GGA-PBEsol run on Si2GeSn (space group P3m1), neutral silicon vacancy defect (VSi) (next to 1 Ge and 3 Sn), 36-atom cell (remark: doubtful) finished: total spin moment m_s of the cell = 0.002 μ_B